DFT results

r²SCAN predicts that ScCo6Ga5 (Cmmm) has a shortest Co–Ga distance of 2.45 Å and a shortest Sc–Co distance of 2.56 Å.